First-principles data

crystal	space group	case	functional	remark	result
Co8Ag	I4/mmm	-	DFT-r2SCAN	doubtful: it includes the strain energy of another functional's geometry	formation energy 0.15 eV atom⁻¹
monoclinic ordered Ba1.5Sr0.5CuO3	No. 5	-	DFT (LDA)	doubtful: it includes the strain energy of another functional's geometry	formation energy -2.41 eV atom⁻¹
cubic TiGa4	No. 229	-	MACE-MPA-0 (machine-learned potential)	-	formation energy -0.08 eV atom⁻¹
Na2LiSbS4	I-4	on the lattice of Na2LiSbSe4	WC	-	mh* (harmonic average over directions) 1.398 mₑ